1. cubic SrF2 (Fm-3m), -2.25% biaxial strain in the (001) plane: DFT (PBEsol) E_strain 7.892 meV/atom, average in-plane normal stress (+ tensile, − compressive) -3.238 GPa